Calculated properties

According to ωB97M-V/SMD//B3LYP-D4, the aqueous oxidation of the Si-Sb bond of Si(OH)3-SbH2 (a cluster model of antimony-doped silicon) by H2O2 (3 further explicit waters, etchant at 1 mol/L, multistep oxidation) (remark: this method missed its lab check) has a relative electronic energy of the pre-reactive complex (separated reactants set to zero) of -43.7 kJ/mol, a relative electronic energy of TS1 (Si–O formation and H transfer, separated reactants set to zero) of 10.9 kJ/mol, an electronic energy of the adduct intermediate relative to the separated reactants of 6.2 kJ/mol, an electronic energy of transition state 2 with respect to the isolated reactants, Sb-O formation, Si-Sb cleavage, O-O cleavage and H transfer of 37.0 kJ/mol and an electronic energy of the post-reaction complex with respect to the separated reactants of -485.0 kJ/mol.
At the HSE06 on r2SCAN+rVV10 geometries level, antipolar orthorhombic (Pbca) ZrO2 with La on 6.25% of the cation sites, compensating vacancies on 1.56% of the O sites and uncompensated vacancies on 3.12% of the O sites (stress-free, one quasi-random Zr30La2O61 cell) (remark: not checked against measurements) shows a ΔE vs. Pca2_1 of -3.2 meV per formula unit.
According to PBEsol on HSE06 geometries, Ge on La's site next to N on O's site in hexagonal La2O3 [P-3m1] (charge +1, spin 1/2, on the O site with 4 La at a mean 2.39 Å, about C1 symmetry) (remark: this charge is never the stable one) has a net spin magnetization summed over all Ge sites of 0.00 electrons, a net spin magnetization summed over all La sites of 0.02 electrons, a net spin magnetization summed over all N sites of 0.71 electrons and a net spin magnetization summed over all O sites of 0.27 electrons.
According to HSE06, a defect pair of aluminum substituting for hafnium and tantalum substituting for hafnium in monoclinic hafnium oxide [#14] (charge +1, spin 1/2, about C1 symmetry, nucleus: Hf with 7 O at 2.03 to 2.31 Å, 2.31 Å from the atom with the most spin) (remark: a lower, rearranged state exists; the isotropic part lacks core polarization) has a smallest-magnitude principal value of the ¹⁷⁷Hf hyperfine tensor of -13.1 MHz, a ¹⁷⁷Hf HFC principal value Aii (second largest in magnitude) of -13.6 MHz and a principal component of A(¹⁷⁷Hf) with the largest absolute value of -15.7 MHz.
At the ωB97M-V/SMD//B3LYP-D4 level, the first intermediate in the aqueous cleavage of the Ge-N bond of GeF3-NHGe(OH)3 (a cluster model of the oxidised surface of a nitride of Ge) by OH⁻ (3 further explicit waters, etchant at 1 mol/L, associative path; at this point: adduct) shows a WBI(Ge–N_leaving) of 0.86, a net atomic charge of the germanium centre from intrinsic atomic orbitals of 1.83 e, an IAO-derived partial atomic charge on the N being displaced of -1.10 e and a Wiberg bond order of the new Ge–O bond of 0.46.
According to rev-vdW-DF2//r2SCAN+rVV10, a neutral P atom on N's site in H/GaN(0001) (75% H coverage of the top-layer atoms, lateral cell area 1.05 nm²) (remark: r2SCAN+rVV10 missed its lab check) has a total-energy difference E_2nd layer − E_6th layer of -1.07 eV.
At the r2SCAN on HSE06 geometries level, a defect pair of a carbon-on-silicon antisite and interstitial carbon in 4H-silicon carbide (4H polytype, charge -1, spin 1/2, on the quasi-cubic site of Si, about Cs symmetry, nucleus: C with 4 Si at 1.86 to 1.89 Å, 4.29 Å from the atom with the most spin, mean of 2 alike) (remark: in a test radical the isotropic part was over 25% off the all-electron value) shows an isotropic ¹³C hyperfine coupling constant of 11.1 MHz and a dipolar ¹³C hyperfine coupling constant T (A∥ = a_iso + 2T) of 1.08 MHz.
According to HSE06 on r2SCAN geometries, a Zn atom (bonded to 4 O; 3.48 Å from the defect) (the lower in coupling of 2 such) at an O vacancy with one H 2.8 Å away (charge -1; as H on metal; the missing O was bonded to 1 Ga and 2 Zn; the metals nearest to the vacant site are Zn at 1.5 Å, Ga at 1.6 Å, Zn at 1.9 Å, Zn at 3.2 Å and Zn at 3.5 Å) in amorphous ternary oxide containing gallium and zinc in a mole ratio of 1 to 5 (remark: such values missed their lab check; a learned potential made the glass; metals trap two of the electrons, and in HSE06 such forms are almost never as stable as charge +1) has a C_Q(⁶⁷Zn) of 6.6 MHz.
According to rev-vdW-DF2, AlClI3 adsorbed on Al/Cu-terminated θ-CuAl2(101) (remark: some starts fell apart, so it may be short-lived) has a net atoms-in-molecules (AIM) charge of the adsorbate of -0.60 e, a work function change upon adsorption at one adsorbate per 1.41 nm² of 0.44 eV and a highest adsorbate normal-mode frequency (harmonic approximation) of 520 1/cm.
According to r2SCAN, S at the coincidence boundary between Ru (0001) and hexagonal wurtzite AlN (0001̄) terminated by N (substituting at the Ru site of greatest compression, areal density one solute per 0.76 nm², 4:3 cell matching, rotation angle 30°, AlN in-plane strains of 0.5% and 0.5%) (remark: not checked against measurements; an idealized interface, with no sites tried inside the AlN) has a dopant or impurity segregation energy, bulk Ru substitutional site as zero (negative if trapped) of -0.14 eV.
At the r2SCAN level, an H atom (neighbours In at 1.75 Å (which has 4 O), Zn at 1.89 Å (4 O); nearest O at 2.25 and 2.69 Å) at an O vacancy holding two H (charge +2; as one H on metal and a hydroxyl; the missing O was bonded to 3 In and 1 Zn; nearest metals Zn at 1.7 Å, In at 2.0 Å, In at 2.6 Å, In at 3.0 Å and In at 3.6 Å) in amorphous In-Zn oxide (In:Zn = 1:3) (remark: such values missed their lab check, which had only other elements; a learned potential made the glass) shows a ²H quadrupole coupling constant C_Q of 0.068 MHz and an electric field gradient asymmetry parameter of 0.12.
At the r2SCAN+rVV10 level, the band of the O-H stretch of OH bonded to two Al (one mode per cell) at the reacting site before the step O-SiMe3* + Al2Me6 → O-Al2Me5* + SiMe4 (earlier: SiMe3(NMe2) binds at O-H and loses NMe2 as HNMe2) on hydroxyl-covered (0001) face of alpha-Al₂O₃ with 15.3 bridged OH groups/nm² (1.4 nm² surface cell) (remark: such values missed their lab check in r2SCAN+rVV10) shows a harmonic vibrational frequency of 3859 1/cm, a 0→1 transition wavenumber (Morse oscillator estimate) of 3671 1/cm and an ω_harm (D in place of H) of 2809 1/cm.